DFT results

| Formula | Symmetry | Case | Method | Surface energy per unit area [J m⁻²] |
|---|---|---|---|---|
| hexagonal Sc₃Pt₂In₃ | #189 | (11-21) facet | r2SCAN | 1.22 |
| tetragonal Pt₄Si | #129 | (113) facet | r2SCAN | 1.65 |
| Ba2HoNbO6 | Fm-3m | (100) surface | r2SCAN | 1.11 |
| Sm2Cr2Fe15 | R-3m | (10-11) surface | r2SCAN | 1.72 |
| MgCu4In | F-43m | (211) surface | r2SCAN | 1.41 |
| rhombohedral Sc₃Zr₂N₄ | #166 | (10-17) facet | r2SCAN | 1.59 |
| skutterudite Ge₃Ir₂S₃ | - | (0001) facet | r2SCAN+rVV10 | 1.38 |
| K3SbSe4 | R3c | (01-12) surface | r2SCAN | 0.29 |
| hexagonal Sc₃Zr₂In₃ | #193 | (10-10) facet | r2SCAN | 1.27 |
| monoclinic Sb₄O₅Br₂ | #14 | (100) facet | r2SCAN+rVV10 | 0.28 |
| orthorhombic AgCdAlTe₃ | #21 | (011) facet | r2SCAN | 0.30 |
| half-Heusler MgAgSb | - | (110) facet | r2SCAN | 0.68 |